## B13C3N12 in P-3m1, trigonal
r2SCAN results
total magnetic moment per atom: 0.00 μB per atom

## Nb2CSe2 in P63mc, hexagonal
r2SCAN+rVV10 results
total magnetic moment per atom: 0.00 μB per atom

## Sc2S3 in Pnma, orthorhombic
r2SCAN results
total magnetic moment per atom: 0.00 μB per atom

## BaNi5Ga3 in Pmm2, orthorhombic
r2SCAN results
total magnetic moment per atom: 0.00 μB per atom

## NaTa6W7Sb2 in P4/mmm, tetragonal
r2SCAN results
total magnetic moment per atom: 0.00 μB per atom

## SnGe in F-43m
r2SCAN results
total magnetic moment per atom: 0.00 μB per atom

## SrGa4O7 in C2/c
r2SCAN results
total magnetic moment per atom: 0.00 μB per atom

## NaSr2Y(CN2)4 in P-1, triclinic
r2SCAN results
total magnetic moment per atom: 0.00 μB per atom

## CsSc3Ru2Sn in P4/nmm, tetragonal
r2SCAN results
total magnetic moment per atom: 0.00 μB per atom

## BeZnAsI in Pna21, orthorhombic
r2SCAN+rVV10 results
total magnetic moment per atom: 0.00 μB per atom

## TlNbF6 in R-3
r2SCAN+rVV10 results
total magnetic moment per atom: 0.00 μB per atom

## SrCaO2 in R-3m, rhombohedral
r2SCAN+rVV10 results
total magnetic moment per atom: 0.00 μB per atom

## NaHf2Al7Si in P4/nmm, tetragonal
r2SCAN results
total magnetic moment per atom: 0.00 μB per atom

## TiB3O6 in Pnma, orthorhombic
r2SCAN results
total magnetic moment per atom: 0.00 μB per atom

## NiOsSb4 in P21/c
r2SCAN results
total magnetic moment per atom: 0.00 μB per atom

## Ba2PdS2F2 in Cmcm, orthorhombic
r2SCAN+rVV10 results
total magnetic moment per atom: 0.00 μB per atom

## BaSnS2 in P21/c, monoclinic
HSE06+D3 results
total magnetic moment per atom: 0.00 μB per atom

## Ba4Ir3Si20 in Pm-3n
r2SCAN results
total magnetic moment per atom: 0.00 μB per atom

## AgFeSe2 in Pna21, orthorhombic
r2SCAN results
total magnetic moment per atom: 0.00 μB per atom

## K2Ir2PtGe3 in Cmcm, orthorhombic
r2SCAN results
total magnetic moment per atom: 0.00 μB per atom

## VO2(IO3) in Pc, monoclinic
r2SCAN+D4 results
total magnetic moment per atom: 0.00 μB per atom

## CaAl in Pnma
r2SCAN results
total magnetic moment per atom: 0.00 μB per atom

## LiTl2In3F12 in C2, monoclinic
r2SCAN+rVV10 results
total magnetic moment per atom: 0.00 μB per atom

## Ba7Sc6Al2O19 in P63/mmc, hexagonal
r2SCAN results
total magnetic moment per atom: 0.00 μB per atom